DFT results

When V₃Ti₇Si₆ (space group P-62m, #189) is calculated with LDA, the density of states within about 0.4 eV of the Fermi energy is 0.884 states/eV per atom, the spin polarisation of the electronic states near the Fermi level is 6.13 % and the maximum spin magnetic moment on a single atom is 0.563 μB.
When Cu₅IrZr₆(010) surface (space group Cmmm, #65) (6.8 Å thick film) is calculated with r2SCAN+SOC, the density of states within about 0.2 eV of the Fermi energy is 1.196 states/eV per atom.
When CdPb₄S₃Se₂(100) surface (space group I4mm, #107) (6.3 Å thick film) is calculated with WC (remark: doubtful), the work function Φ is 4.22 eV.
When Ru₄Sc₅ZrMg₂ (space group I4/mmm, #139) is calculated with rMS-RPBEl (remark: doubtful: it includes the strain energy of another functional's geometry), the E_mix (ref. MgSc₃Ru₂ and MgZr₃Ru₂, both P4/mmm) is -40.14 meV/atom.
When a neutral vacancy on the tellurium sublattice (site 1 of 3) in a sheet of ordered W₀.₅Mo₀.₅Se₀.₅Te₁.₅ (calculated in a cell of 36 atoms) is calculated with WC (remark: doubtful), the VBM depth below vacuum is 5.11 eV.
When CuAu₂(001) surface (space group I4/mmm, #139) (17.2 Å thick film) is calculated with r²SCAN, the work function Φ is 4.93 eV.
We ran SevenNet-0 (machine-learned potential) on oxygen substituting for nitrogen in Ti₅C₄N (space group R-3m, #166) (1-in-4 replacement) and found that its substitution energy is -1.89 eV.
We ran HSE06 on gallium substituting for indium (site 3 of 6) in In₆AsSb₅ (space group P1, #1) (1-in-18 replacement) and found that its theoretical occupied-unoccupied gap is 0.112 eV.
We ran HSE06 on RhLiRbF₆(11-20) surface (space group P312, #149) (7.9 Å thick film) and found that its VBM depth below vacuum is 7.73 eV.
We ran r²SCAN on a neutral vacancy on the carbon sublattice in MgB₂C₂ (space group Pnnm, #58) (calculated in a cell of 60 atoms) and found that its average nearest-neighbor outward relaxation at the defect site is 0.024 angstrom and its maximum host-atom displacement Δr_max is 0.163 angstrom.
We ran PBEsol on AgPdSr₂(010) surface (space group P2₁/m, #11) (4.6 Å thick film) and found that its surface formation energy is 0.69 J m⁻².
When SnY₂N(10-10) surface (space group P6₃/mmc, #194) (15.1 Å thick film) is calculated with r²SCAN, the mean nearest-neighbour (NN) spacing is 2.569 angstrom, the slab thickness between the outermost nuclei is 14.13 angstrom and the shortest interatomic distance d_min is 2.290 angstrom.
When germanium substituting for aluminum (5-fold site) in Al₃ZnBa (space group I4mm, #107) (1-in-15 replacement) is calculated with HSE06, the density of states within about 0.4 eV of the Fermi energy is 0.258 states/eV per atom.
We ran HSE12 on a free-standing 2D crystal of ordered Hf₀.₂₅Zr₀.₇₅S₂ (space group R-3m, #166) (2 layers thick) and found that its theoretical minimum direct energy gap is 2.151 eV.
We ran HSE06 on WMo2AlN4 (space group P3m1) (remark: doubtful: it includes the strain energy of another functional's geometry) and found that its E_f is -0.31 eV per atom.
We ran rVV10 on iron substituting for manganese in H₄MnPO₅F (space group P-1, #2) (1-in-4 replacement) (remark: doubtful: the cell isn't fully relaxed) and found that its theoretical max. energy gap near EF is 0.679 eV and its theoretical occupied-unoccupied gap is 0.468 eV.
When Si₄C₃Ge (space group Pmn2₁, #31) is calculated with PBEsol, the theoretical band gap is 0.00 eV.
When a neutral Ge vacancy in Ca2Cu3Ge (space group P63/mmc) (36-atom cell, from the pure elements) is calculated with PET-OMat-S (machine-learned potential), the E_form is 2.09 eV.
We ran PBEsol on a neutral vacancy on the titanium sublattice (site 1 of 2) in Ti₄ZrN₂ (space group R-3m, #166) (calculated in a cell of 28 atoms) and found that its density of states within about 0.4 eV of the Fermi energy is 0.847 states/eV per atom.
When vanadium substituting for tungsten in Mo₅W₄ (space group I4/mmm, #139) (V doping level: 8.33%) is calculated with r²SCAN, the unit-cell parameter a is 9.456 angstrom, the lattice parameter c is 3.150 angstrom, the doped-site bond distance d_avg, averaged over the 8 nearest neighbours is 2.717 angstrom and the ΔV_atom/V_atom is -0.689 %.
When lead substituting for arsenic (site 2 of 3) in CuPt₃Ca₂As₄ (space group C222, #21) (1-in-12 replacement) is calculated with HSE06, the density of states within about 0.4 eV of the Fermi energy is 0.296 states/eV per atom.
When scandium substituting for neptunium in a sheet of NpSeO₅ (1-in-4 replacement) is calculated with PBEsol, the net μ_spin per cell is 0.000 μB.
When the (11-20) surface plane of LaSF (lanthanum fluorosulfide) (space group P-6m2, #187) (16.4 Å thick film) is calculated with r²SCAN, the surface formation energy is 0.95 J m⁻².
We ran MS-B86bl on Al substituting for Ge in Sr3GeO5 (space group P-43m) (1 in 4) and found that its net μ_spin per cell is 1 μB and its maximum spin magnetic moment on a single atom is 0.187 μB.
When a neutral native magnesium interstitial in AgMgBa (space group I4/mmm, #139) (vs. pure elements, 30 atoms/cell) is calculated with MACE-MPA-0 (machine-learned potential), the E_form is 1.24 eV.
When the (10-10) surface of IrNi (space group R-3m) (3.8 Å film) is calculated with HSE06, the theoretical band gap is 0.00 eV.
When neutral antisite lead on the germanium sublattice in PbGe₂Br₆ (space group R-3m, #166) (vs. pure elements, 36 atoms/cell) is calculated with PET-OMAD-S (machine-learned potential) (remark: doubtful: it includes the strain energy of another functional's geometry), the E_form is -0.91 eV.
We ran PBEsol on magnesium substituting for silicon in Cr₃Si (trichromium silicide) (space group Pm-3n, #223) (1-in-8 replacement) and found that its substitution energy is 3.71 eV.
We ran PBEsol on SrRhIrGe2 (space group F222) and found that its cell volume per atom is 18.7 Å³/atom.
We ran PBEsol on LaIrGe (space group P63/mmc) and found that its cell volume per atom is 21.7 Å³/atom.
When MgTi2Ir2 (space group P4/mbm) is calculated with BEEF-vdW, the theoretical band gap is 0.00 eV.
When Au₄ZrSc₅(110) surface (space group P4/mmm, #123) (9.4 Å thick film) is calculated with r²SCAN, the mean nearest-neighbour (NN) spacing is 2.833 angstrom, the slab thickness between the outermost nuclei is 7.465 angstrom and the shortest interatomic distance d_min is 2.775 angstrom.